Ru₃Ga₂Sb₂ (space group C2/m) by DFT (PBE) -> E_form -0.09 eV per atom